Compound	System	Theory	Remark	Kinetic energy (KE) of the substrate atoms at a simulation time of 101.4 fs [eV]	Kinetic energy (KE) of the substrate atoms at a simulation time of 184 fs [eV]	Kinetic energy (KE) of the substrate atoms at a simulation time of 267.2 fs [eV]	Kinetic energy (KE) of the substrate atoms at a simulation time of 392.2 fs [eV]	Kinetic energy (KE) of the substrate atoms at a simulation time of 472.9 fs [eV]	Kinetic energy (KE) of the substrate atoms at a simulation time of 513.7 fs [eV]
reconstructed amorphous SiO$_{2}$ with F	one impact of a neutral 25 eV Xe atom, θ = 0°, impact point 0.1 Å from the uppermost Si atom, impact parameter 0.89 Å to an F at +0.8 Å and 0.10 Å to an Si at −0.4 Å relative to the top, T$_{s}$ = 0 K, depth positive below the highest host atom, negative above	r2SCAN molecular dynamics	the total energy wasn't well conserved; one trajectory, not a mean; a learned potential made the glass	11.08	8.00	6.69	5.97	5.62	5.13